First-principles data

r²SCAN shifted to the HSE06 gap gives bismuth magnesium zinc oxide (BiMgZnO$_{4}$) [Imma, orthorhombic] an a-axis refractive index at 589 nm of 1.54, a refractive index n$_{b}$ at 589 nm of 1.09 and a RI at 589 nm (along c) of 0.74.